Crystal & Case & Theory & Remark & Ga 2p3/2 BE (vs. E_vac of the adsorbate-free surface, one-point calibration to experiment) [eV] \\
\hline
amorphous InGaZnO4 with 6.9 OH per nm² & surface Ga atom (bonded to 5 O; 1.4 Å below the adsorbate-free surface's top heavy atom) beside intact adsorbed Si2Cl6, coverage 0.86 per nm² & PBEsol ΔSCF on r²SCAN+rVV10 geometries & its lab check passed, but had no case like this; one small patch, and a learned potential made the glass; the surface is metastable, as it has a lower form; its calibration, in a metal, may not carry over; at best metastable, as a reacted form is lower; a bond of the surface opens & 1121.32 \\